According to r2SCAN, the InAu2Y3(001) surface (space group P4/mmm, tetragonal) (Y-terminated, with Au beneath and, on the other side, In-terminated, with Y beneath) has an avg. surface energy γ_s of 1.25 J m-2 and a mean direction-averaged surface stress (tensile positive) of 0.6 N/m.
According to r2SCAN, the Sn3Pt2(10-11) surface (space group P6_3/mmc, hexagonal) (Pt-terminated, with Sn beneath and, on the other side, terminated by 2 Sn, with Pt beneath) has an avg. surface energy γ_s of 0.92 J m-2 and a mean direction-averaged surface stress (tensile positive) of 1.1 N/m.
At the r2SCAN level, the Al3Co2Fe(001) surface (space group P4/mmm, tetragonal) (Fe-terminated, with Al beneath and, on the other side, Al-terminated, with Co, Al and Co beneath) shows an avg. surface energy γ_s of 2.61 J m-2 and a mean direction-averaged surface stress (tensile positive) of 2.1 N/m.
According to r2SCAN, the Fe3W3N(100) surface (space group Fd-3m, cubic) (Fe2N2-terminated, with 2 Fe beneath and, on the other side, terminated by 2 Fe, with W beneath) has an avg. surface energy γ_s of 2.90 J m-2 and a mean direction-averaged surface stress (tensile positive) of 2.3 N/m.
According to r2SCAN, the (100) surface of WBe22 (space group Fd-3m) (ending in Be over 4 Be and, on the other side, ending in 4 Be over 2 Be) has an avg. surface energy γ_s of 2.51 J m-2 and a mean direction-averaged surface stress (tensile positive) of 1.6 N/m.
At the r2SCAN level, the AgLaAs2(010) surface (space group Pbcm, orthorhombic) (terminated by half a plane of La, with La and 2 As beneath and, on the other side, terminated by half a plane of La, with 4 As beneath) shows an avg. surface energy γ_s of 1.18 J m-2 and a mean direction-averaged surface stress (tensile positive) of -0.8 N/m.
According to r2SCAN, the Al4AuPdCa2(100) surface (space group Amm2, orthorhombic) (terminated by half a plane of Al, with Al and CaPd beneath and, on the other side, terminated by half a plane of Al, with CaAu beneath) has an avg. surface energy γ_s of 1.31 J m-2 and a mean direction-averaged surface stress (tensile positive) of 0.4 N/m.
According to r2SCAN, the Ga2MnS4(102) surface (space group I-4, tetragonal) (S-terminated, with MnGa2S3 beneath and, on the other side, Ga2MnS4-terminated, with Ga2MnS4 beneath) has an avg. surface energy γ_s of 0.65 J m-2, an energy of filled surface states above the top of the valence band of 0.80 eV, a bulk CBM minus lowest unoccupied surface-state energy of 0.26 eV and a mean direction-averaged surface stress (tensile positive) of 0.1 N/m.
At the r2SCAN level, the (001) surface of Ba3Pt4In4 (space group Immm) (ending in Ba over 2 In and, on the other side, ending in BaPt2 over Ba) shows an avg. surface energy γ_s of 0.77 J m-2 and a mean direction-averaged surface stress (tensile positive) of 0.2 N/m.
At the r2SCAN level, the Al9Ni3Y(10-11) surface (space group R32, rhombohedral) (Al-terminated, with Al and Ni beneath and, on the other side, Al-terminated, with Ni beneath) shows an avg. surface energy γ_s of 1.72 J m-2 and a mean direction-averaged surface stress (tensile positive) of 1.9 N/m.
At the r2SCAN+rVV10 level, the AlGa2AsSe3(001) surface (space group Cm, monoclinic) (terminated by half a plane of Ga, with Se beneath) shows an avg. surface energy γ_s of 0.63 J m-2 and a mean direction-averaged surface stress (tensile positive) of -0.2 N/m.
At the r2SCAN+rVV10 level, the Sn2CdBeAs4(001) surface (space group I-4, tetragonal) (terminated by half a plane of CdSn, with 2 As beneath) shows an avg. surface energy γ_s of 0.99 J m-2, a bulk CBM minus lowest unoccupied surface-state energy of 0.22 eV and a mean direction-averaged surface stress (tensile positive) of 1.6 N/m.
According to r2SCAN, the AlZn3Pt4(101) surface (space group I4/mmm, tetragonal) (terminated by half a plane of Pt, with Zn and Pt beneath and, on the other side, terminated by half a plane of Pt, with Zn, Pt and Al beneath) has an avg. surface energy γ_s of 1.84 J m-2 and a mean direction-averaged surface stress (tensile positive) of 2.7 N/m.
At the r2SCAN+rVV10 level, the AlGaInSb3(001) surface (space group Imm2, orthorhombic) (terminated by half a plane of In, with Sb and Al beneath and, on the other side, terminated by half a plane of In, with Sb and Ga beneath) shows an avg. surface energy γ_s of 0.79 J m-2, a bulk CBM minus lowest unoccupied surface-state energy of 0.33 eV and a mean direction-averaged surface stress (tensile positive) of 0.5 N/m.
According to r2SCAN+rVV10, the Cd2Sr5Sb5F(001) surface (space group Cmcm, orthorhombic) (terminated by half a plane of Sb, with Sr beneath and, on the other side, terminated by half a plane of Sb, with Sr2SbF beneath) has an avg. surface energy γ_s of 0.92 J m-2 and a mean direction-averaged surface stress (tensile positive) of 0.6 N/m.
According to r2SCAN+U, the WLa3O7(12-1) surface (space group P2_1/m, monoclinic) (O-terminated, with O and O beneath) has an avg. surface energy γ_s of 0.85 J m-2 and a mean direction-averaged surface stress (tensile positive) of 0.8 N/m.